Simulation summary

1. gas-phase dissociation ZrCpH⁻ → ZrCp⁻ + H: ωB97M-V//ωB97X-D3(BJ) (remark: not checked against measurements; a ground state's spin is unsure; spin-contaminated) dissociation energy (T = 0 K) 3.06 eV
2. gas-phase dissociation Rh(EtCp)(CO)⁺ → Rh(EtCp) + CO⁺: ωB97M-V//ωB97X-D3(BJ) (remark: not checked against measurements) dissociation energy (T = 0 K) 9.46 eV
3. gas-phase dissociation Li(allyl)⁻ → Li + allyl⁻: ωB97M-V//ωB97X-D3(BJ) (remark: not checked against measurements; more diffuse functions might bind the anion more) dissociation energy (T = 0 K) 1.79 eV
4. gas-phase dissociation ScCl3(NHMe2)⁺ (in loosely held pieces) → ScCl3 + HNMe2⁺: ωB97M-V//ωB97X-D3(BJ) (remark: not checked against measurements) dissociation energy (T = 0 K) 0.48 eV
5. the gas-phase dissociation TaCl4(O2CH)⁻ → TaCl3(O2CH) + Cl⁻: ωB97M-V//ωB97X-D3(BJ) (remark: not checked against measurements) dissociation energy (T = 0 K) 2.79 eV
6. gas-phase dissociation RuCpEt(CO)⁺ → RuCpEt + CO⁺: ωB97M-V//ωB97X-D3(BJ) (remark: not checked against measurements) dissociation energy (T = 0 K) 9.23 eV
7. SiF3(OCH2CF3)⁻(g) → SiF3(g) + OCH2CF3⁻(g): ωB97M-V//ωB97X-D3(BJ) (remark: not checked against measurements; the ion is at best metastable) dissociation energy (T = 0 K) 2.70 eV
8. gas-phase fragmentation reaction [ReO3(OH)]⁺ → [OH]⁺ + ReO3: ωB97M-V//ωB97X-D3(BJ) (remark: not checked against measurements) dissociation energy (T = 0 K) 5.88 eV